| compound | symmetry | system | theory | result |
|---|---|---|---|---|
| GaBO3 | C2/c | - | HSE | computed smallest direct band-gap energy Eg,dir 5.74 eV |
| MgAl₂GeN₄ | No. 65 | - | HSEsol | net magnetization 0.0 μB per atom |
| La₃NTe₃ | No. 64 | - | r2SCAN+rVV10 | net magnetization 0.0 μB per atom |
| MgBeSiO4 | R3 | no spin | r²SCAN | cell volume per atom 10 Å³/atom |